DFT results

Cs2BaPuO6 [Fm-3m]; r²SCAN; E_f: -2.31 eV per atom
SrP2O6 [P21/c]; r2SCAN with spin–orbit coupling; magnitude of the valence-band spin splitting: 0.00 meV; spin-splitting parameter α of the valence band: 0.00 eV Å; magnitude of the conduction-band spin splitting: 0.00 meV; spin-splitting strength α in the conduction band: 0.00 eV Å
La2AuGa [#38]; r²SCAN; lightness in the CIE L*a*b* color space: 80; a* coordinate in CIELAB color space: -2; CIELAB b* (+ yellow, − blue): 5; CIELAB chroma C*: 5
C2H7N4SBr [P-1]; r2SCAN with spin–orbit coupling; magnitude of the valence-band spin splitting: 0.00 meV; spin-splitting parameter α of the valence band: 0.00 eV Å; magnitude of the conduction-band spin splitting: 0.00 meV; spin-splitting strength α in the conduction band: 0.00 eV Å
C12H19Cl3O2 [#4]; r2SCAN+rVV10 shifted to the HSE06 gap; long-wavelength refractive index: 1.62; ε_inf: 2.63; index of refraction at 589 nm: 1.64; optical birefringence (λ → ∞): 0.048; birefringence value (Δn) at λ = 589 nm: 0.052; Abbe coefficient: 59
Pt2CuGe4 [#166]; r²SCAN; average volume per atom: 17.2 Å³/atom
ScSbO4 [#109]; HSE06; calculated VBM–CBM gap: 3.03 eV
Ag2Cu2NpS4 [#12]; r2SCAN shifted to the HSE06 gap; long-wavelength refractive index: 2.96; ε_inf: 8.75; index of refraction at 589 nm: 3.45; optical birefringence (λ → ∞): 0.282; birefringence value (Δn) at λ = 589 nm: 0.440; photon energy at which the direct absorption coefficient reaches 1 μm⁻¹: 1.70 eV
CoPtZn2 [#225]; r²SCAN; elastic stiffness constant C11: 189 GPa; elastic stiffness constant C12: 147 GPa; elastic stiffness constant C44: 100 GPa
Sc2TiInN [P4/mmm]; r²SCAN; DOS(EF): 0.42 per eV per atom
Pd5GaSb [#123]; r²SCAN; shear modulus μ: 57.5 GPa; modulus of elasticity: 154 GPa; Poisson's ratio: 0.34; crystallographic density Dx: 10.4 g/cc; bulk modulus −V(∂P/∂V): 155 GPa; elastic anisotropy index Aᵁ: 0.75
K2YBiTe4 [#10]; r2SCAN shifted to the HSE06 gap with spin–orbit coupling; principal refractive index at 589 nm (axis nearly normal to the ab plane): 3.21; refractive index at 589 nm for light polarized along b: 4.09; index of refraction at 7° to the a-axis for a wavelength of 589 nm: 4.23
YAuZn [P-62m]; r²SCAN (remark: metallic, and in good metals electrons carry most of the heat); bulk-to-shear modulus ratio: 3.20; longitudinal wave velocity: 3.77 km s⁻¹; shear wave velocity: 1.77 km s⁻¹; mean acoustic wave velocity: 1.99 km s⁻¹; Debye temperature: 217 K; minimum lattice thermal conductivity κ_min: 0.54 W/m-K
NiCoCm2O6 [#148]; r2SCAN+U shifted to the HSE06 gap; long-wavelength refractive index: 2.93; ε_inf: 8.58; index of refraction at 589 nm: 4.66; optical birefringence (λ → ∞): 0.062; birefringence value (Δn) at λ = 589 nm: 0.231; photon energy at which the direct absorption coefficient reaches 1 μm⁻¹: 1.94 eV
MgHf5Ir6 [Immm]; r²SCAN; real part of the dielectric function at 633 nm: 1.9; ε″(633 nm): 20
Y4Nb2Al3C3 [#15]; r²SCAN; average volume per atom: 18.7 Å³/atom
BaCo(CO3)F2 [#173]; r2SCAN+U; magnetization M: 0.00 μ_B/atom
trigonal Li2ZrF6; r²SCAN; average Bader charge of Li: 0.92 e; average Bader charge of Zr: 2.90 e; average Bader charge of F: -0.79 e
BaLaIn6 [#25]; r²SCAN; wavelength of the dip in reflectivity: 420 nm; reflectance at the dip: 60 %
K2PbHgI4 [#12]; r2SCAN+rVV10; average volume per atom: 40.3 Å³/atom
Ca2NiPdN [#123]; r²SCAN; bulk modulus K: 87 GPa
Mg4Pd5Sb4 [#160]; r²SCAN; average Bader volume of Mg: 6.2 Å^3; average Bader volume of Pd: 23.5 Å^3; average Bader volume of Sb: 28.3 Å^3
Rh3Pt3Sn2 [#47]; r²SCAN; hyperbolic window width: 0.00 eV; mean imaginary part of the interband dielectric function from 800 to 2500 nm: 32
Y3PdZn3Si2 [P-62m]; r²SCAN; average volume per atom: 19.2 Å³/atom
Zr8C3ON3 [#166]; r²SCAN; Zr-4d N(EF) per eV per Zr atom: 0.72; C-2p N(EF) per eV per C atom: 0.14; O-2p N(EF) per eV per O atom: 0.12; N-2p N(EF) per eV per N atom: 0.18
Sr3AlO4F [#140]; r²SCAN; average Bader charge of Sr: 1.60 e; average Bader charge of Al: 2.53 e; average Bader charge of O: -1.62 e; average Bader charge of F: -0.87 e
Ga2Nb3S6 [#155]; r2SCAN+rVV10; Nb–S nearest-neighbor distance: 2.48 Å; Ga–S nearest-neighbor distance: 2.63 Å
Nb2Ru3In2 [#166]; r²SCAN; DOS(EF): 0.39 per eV per atom
SrCoSeO6 [#5]; r2SCAN+U; elastic stiffness constant C46: -22.5 GPa
Ni12Sn3Bi [#123]; r²SCAN; real part of the dielectric function at 633 nm: -13; ε″(633 nm): 19
C14H6S4 [C2/c]; r2SCAN with spin–orbit coupling; magnitude of the valence-band spin splitting: 0.00 meV; spin-splitting parameter α of the valence band: 0.00 eV Å; magnitude of the conduction-band spin splitting: 0.00 meV; spin-splitting strength α in the conduction band: 0.00 eV Å
SrFe3(CO3)4 [#146]; r2SCAN+U; ⟨μ_spin(Fe)⟩ including induced moments: 4 μB